Formula; Symmetry; System; Theory; Remark; Result
the gas-phase protolysis ZnCl2 + CH3CH(CH3)OH → Zn(CH3CH(CH3)O)Cl + HCl; -; -; CCSD(T)//ωB97X-D3(BJ); -; heat of reaction ΔH at 298 K 79.3 kJ mol⁻¹
wurtzite AlN; -; complex formed by a substitutional B impurity at the Al site and a substitutional Ca impurity at the Al site, charge 0, Cs symmetry, local vibrational mode: the highest of 2, mainly a stretch of N-B; PBEsol at r2SCAN's lattice; -; harmonic wavenumber ν̃ 1125 cm^-1
InGaZnO4 (amorphous, low density, 5.24 g/cm³); -; "In atom (neighbours O at 2.04, 2.11, 2.16 and 2.51 Å; nearest metal Zn at 3.05 Å; 1.94 Å from the defect) with the most spin in its sphere at an O vacancy with one H 4.1 Å away (charge 0; as H on metal; the missing O was bonded to 2 In and 1 Zn; the metals nearest to the vacant site are In at 1.8 Å, In at 1.9 Å, Zn at 2.2 Å, Zn at 2.5 Å and In at 3.5 Å)"; r²SCAN; "not checked against measurements; a learned potential made the glass; this method's Ga and In couplings were 30 to 70% too small in two measured radicals; the isotropic part lacks core polarization; this form is never the stable one in HSE06"; "¹¹⁵In hyperfine tensor average (A_xx + A_yy + A_zz)/3 2695 MHz; weakest principal hyperfine coupling to the indium-115 nucleus 2620 MHz; ¹¹⁵In hyperfine coupling tensor principal component (intermediate in magnitude) 2624 MHz; ¹¹⁵In HFCC (largest-magnitude principal component) 2840 MHz"
unmodified GaN (10-10) surface; -; ordered monolayer of the carboxylic acid C12H24O2 (R-COOH → RCOO* + H*, R = undecyl, H* on a surface anion), coverage 2.43 molecules nm⁻², 2 per surface cell; rev-vdW-DF2; "this kind of calculation missed its lab check; such changes were mostly too negative"; coating-induced vacuum level shift without band bending -1.06 eV
stepped Ta(110) surface with a single Mg adatom at a close-packed step; -; -; transition-state theory on RPBE with PBEsol's prefactor; "the same calculation in r2SCAN+rVV10 missed its lab check on barriers; only a scale, as the barrier is under 3 kT"; "intralayer hop rate per path on the terrace, 250 °C 1.4e+11 s⁻¹; intralayer hop rate per path on the terrace, 400 °C 2.5e+11 s⁻¹"
Pt; Fm-3m; isolated 0.68 nm thick (111) slab, slab of 3 atomic layers, ordered H adlayer (7.5 atoms/nm²) on the top surface; GGA-PBEsol; this method missed its lab check on elements' work functions; mean work function φ (upper and lower surfaces) 5.79 eV
WC; P-6m2; Os migration by the vacancy mechanism, on W's site, paired with a vacancy of W; RPBE on r2SCAN geometries; "not checked against measurements; activation energies built on it missed their lab check"; "migration energy along [001] 4.15 eV; upper bound on the barrier to 3D long-range migration, E_m 4.53 eV; highest transition-state energy among the impurity hops, referenced to the ground-state impurity–vacancy complex 2.83 eV"
perovskite (SrZrO3)_8 containing 1 Zr-site Sc and 1 O-site F; -; space group P1, fully optimized lattice, most stable atomic arrangement found; r2SCAN+rVV10; not checked against measurements; "fractional contribution of oxygen to the valence band edge 0.94; Zr character of the CBM 0.85; Sr character of the CBM 0.07; O character of the CBM 0.06"
α-cristobalite SiO2(101) with 4.9 single silanols per nm²; -; "reaction Si-O-H* + InMe3 → Si-O-InMe2* + CH4 (next cycle's ligand exchange; following O-H* + SiCl4 → O-SiCl3* + HCl and then O-SiCl3* + H2O → O-SiCl2(OH)* + HCl and then O-SiCl2(OH)* + H2O → O-SiCl(OH)2* + HCl and then O-SiCl(OH)2* + H2O → O-Si(OH)3* + HCl; the grafted Si is bonded to one O of the surface), 1.63 nm² cell"; r2SCAN+rVV10; -; "ΔZPE (adsorbed reactants → transition state) -0.11 eV; zero-point energy correction to the transition-state energy relative to the separated reactants -0.06 eV; ΔZPE of adsorption prior to reaction 0.05 eV; zero-point contribution to the reaction energy, with reactants and products each at infinite separation 0.04 eV"
monoclinic ZrO2; -; complex formed by a substitutional Cl impurity at the O site and a substitutional Nb impurity at the Zr site, charge +1, spin 1/2, on the O site with 3 Zr at a mean 2.09 Å, about C1 symmetry, nucleus: Nb with 6 O at 2.03 to 2.20 Å and 1 Cl at 2.37 Å, part of the defect and with the most spin; r2SCAN on HSE06 geometries; "transition-metal guests' couplings missed their lab check; the orbital term is left out, and may be large; in a test radical the isotropic part was over 25% off the all-electron value"; anisotropic hyperfine constant b of ⁹³Nb (A∥ = a + 2b) -72.0 MHz
cubic Sc2O3; -; Au interstitial; r²SCAN; this charge state isn't settled; net atomic charge of Au from Bader analysis, defect charge state +3 1.03 e
In substituting for Hf near the a-HfO2/a-In2O3 interface; -; site in the amorphous HfO2 film, 0.4 Å off interface 1, CN = 6 (O); HSE; "one site in one model; shallow levels aren't counted"; "stable defect charge at E_F − E_V = 0, with E_V that of a-In2O3 1 e; stable defect charge for the Fermi level at the bottom of the conduction band of amorphous In2O3 -1 e"